Simulation summary

Formula; Space group; Case; Method; Result
Mo4FeCoB4; P4/m, No. 83; Ga at the B position (Ga_B), 12.5% Ga; DFT (PBE); "DOS within ~0.4 eV of EF 0.655 states/eV per atom; spin polarization around the Fermi energy -11.32 %; net μ_spin per cell 4.17 μ_B; maximum atom-resolved spin moment 1.937 μ_B"
MgHgZnTe3; P3m1, No. 156; -; PBE+D3; hole effective mass mh* harmonically averaged over directions 0.128 mₑ